Simulation summary

ωB97M-V/SMD//B3LYP-D4 with no outer waters predicts that [SnCl3(OH)3]2- in aqueous media (octahedral, S = 0) has a WBI_min(Sn–Cl) of 0.51, a maximum Sn–Cl Wiberg bond index of 0.54, a lowest Sn–hydroxide bond order (Wiberg) of 0.53 and a max. WBI(Sn–OH) of 0.56.
r²SCAN+rVV10 gives a freestanding (0001)-oriented α-Al2O3 (corundum structure, R-3c) film 8 cation layers thick (indices based on a 4.8 × 4.8 × 13.0 Å unit cell, Cl substituted for 1 O per 20 Å² on each face, 2 Cl per O removed) (remark: not checked against measurements) an average bond length of surface Cl bonded to 1 cation of 2.08 Å, an average atoms-in-molecules (AIM) charge per surface Cl atom bonded to 1 cation of -0.78 e, an average bond length d_avg of surface Cl coordinated to 4 metal atoms of 2.43 Å, an average Bader charge of 4-fold coordinated surface Cl of -0.87 e, an average bond length d_avg of surface O coordinated to 3 metal atoms of 1.79 Å and an average Bader charge of 3-fold coordinated surface O of -1.65 e.